| compound | symmetry | system | theory | remark | result | experiment |
|---|---|---|---|---|---|---|
| NaGaI4 (sodium gallium iodide) | I-4 | - | PBEsol | - | elastic Debye temperature 41.15 K | - |
| intermetallic RhPdZnAl | P4mm | at a pressure of 12 GPa | HISS | without LO-TO splitting | highest zone-center phonon frequency 373 cm⁻¹ | - |
| LaSn2 | Fd-3m | - | AM05 | - | formation energy -0.53 eV per atom | - |
| FeCo2AlC (iron cobalt aluminum carbide) | P4/mmm | biaxially strained by -2% in the (100) plane | r2SCAN | - | lattice constant c 3.650 Å; density 6.908 g/cm³; mean distance to the nearest neighbour 1.997 Å; shortest distance from Co to its first shell of neighbours 1.842 Å; longest distance from Co to its first shell of neighbours 1.901 Å; strain normal to the (100) plane 1.137 % | - |
| Cu1 P1 S1 | Pnma | - | AM05 | - | formation energy -0.22 eV per atom | - |
| Cu3AsS4 | P-43m | - | LDA | - | formation energy -0.32 eV per atom | Cu3AsS4 (phase not stated): formation enthalpy -172.2 kJ/mol (298 K, EMF) |
| Br2 Fr2 K2 O1 | I4/mmm | fixed Fr2K2OI2 cell | r2SCAN | without LO-TO splitting | highest zone-center phonon frequency 272 cm⁻¹ | - |
| Co4Rh | I4/m | +2% biaxial strain in the (001) plane | r2SCAN | - | lattice constant a 5.822 Å; lattice constant c 3.476 Å; density 9.545 g/cm³; mean distance to the nearest neighbour 2.510 Å; shortest distance from Rh to its first shell of neighbours 2.557 Å; longest distance from Rh to its first shell of neighbours 2.588 Å | - |
| Nb2GaC (niobium gallium carbide) | R-3m | - | MS-PBEl | - | density of states within about 0.2 eV of the Fermi level 0.437 states/eV per atom; mean Fermi velocity 4.913 10⁵ m/s | - |
| Sn2GeC5 | Pm | - | HISS | - | calculated band gap 0.00 eV | - |
| Si4GeC3 | P-43m | -0.8% biaxial strain in the (001) plane | PET-MAD-S 1.6 (machine-learned potential) | - | lowest optical phonon at the zone centre (negative if imaginary) 231.0 cm⁻¹ | - |
| ordered Ru5Si0.5Ge0.5 | C2/m | - | LDA | - | density of states within about 0.4 eV of the Fermi level 1.057 states/eV per atom | - |